Within HSE06 hybrid DFT, the point defect Os_Mg in magnesium oxide (charge +2, spin 1, about D4h symmetry, nucleus: Mg with 6 O at 2.04 to 2.17 Å, 3.04 Å from the atom with the most spin, mean of 8 alike) is found to have a ²⁵Mg NQCC of -2.45 MHz, a η of 0.59, a net unpaired spin inside the atomic Voronoi polyhedron of 0.002 electrons and an integrated s spin density inside the atomic PAW sphere of 0.001 electrons.